Computed values

[DFT (LDA)] Bi3InS3Se3 in No. 160, -1% (001) biaxial strain: hole conductivity effective mass (directional harmonic mean) = 0.576 m_0
[SCAN] Ca2TiSnO6 in No. 123 (remark: doubtful: it includes the strain energy of another functional's geometry): E_f = -2.91 eV per atom
[DFT-PBE] B2 iron rhodium: magnetic moment per atom = 2.11 μB/atom [expt.: saturation moment per atom 1.85 μB (CsCl-type, polycrystal, 52.0 at.% Rh; high-temperature ferromagnetic phase, extrapolated to 0 K, magnetization)]
[DFT (r2SCAN)] TiNbVN3 in No. 44: electronic DOS in a window of about ±0.2 eV centered on the Fermi energy = 0.528 states/eV per atom
[DFT-PBEsol] TaRuCo2 in No. 123: single-crystal elastic constant C13 = 204.5 GPa, single-crystal elastic constant C33 = 412.1 GPa, single-crystal elastic constant C44 = 190.5 GPa, Poisson's ratio from the Hill-averaged bulk and shear moduli = 0.285, longitudinal acoustic velocity (polycrystalline average) = 5.966 km s⁻¹, polycrystalline shear wave velocity = 3.272 km s⁻¹
[HSE06@PBE] Rb2PbO3 in Cmcm: calculated Eg^dir = 2.823 eV
[DFT-PBEsol] WMoS4, nanosheet, uniaxial strain of +1.5% in the sheet plane, transverse to the shortest primitive vector, no Poisson relaxation: ionization potential = 5.86 eV
[DFT-PBEsol] Hg2SSe in No. 8: ρ = 7.806 g cm⁻³, average nearest-neighbor distance = 2.580 angstrom, unit cell dimension a = 15.72 angstrom, lattice parameter b = 4.253 angstrom, c-axis lattice parameter = 7.373 angstrom, angle β between the conventional lattice vectors a and c = 117.9 deg
[DFT-PBE] CsTiICl2 in No. 123, -0.75% uniaxial strain parallel to [100]: electronic DOS in a window of about ±0.2 eV centered on the Fermi energy = 0.712 states/eV per atom, DOS spin polarization near EF = 100 %, largest atomic spin magnetic moment = 1.462 Bohr magnetons
[PET-MAD-S 1.6 (machine-learned potential)] WTiRu2O8 in P2/m: V/N = 10.7 Å³/atom
[DFT-PBEsol] diamond cubic silicon: unit cell dimension a = 5.435 angstrom, ρ = 2.324 g cm⁻³, average nearest-neighbor distance = 2.354 angstrom, smallest separation between any silicon atom and another atom = 2.354 angstrom [expt.: a = 5.43 Å (298 K), density 2.33 g/cm³ (cubic, 298 K)]
[PET-MAD-S 1.6 (machine-learned potential)] Pt8Ge3Si5 in Pm, +0.5% biaxial strain in the (001) plane: V/N = 15.7 Å³/atom